Within SevenNet-l3i5+D3(BJ) (machine-learned potential), Sr₂ZrTiO₆ (space group Amm2) (remark: without LO-TO splitting) is found to have a top zone-centre optical mode of 759 cm-1.